DFT results

crystal; functional; remark; work of separation [J/m²]; work of adhesion (at most twice the metal's surface energy) [J/m²]; contact angle [degrees]
alumina(11−20) (corundum structure)–tungsten(110) interface; r2SCAN+rVV10; this method failed a lab check: a work of adhesion's change between two substrates; 2.09; 2.09; 118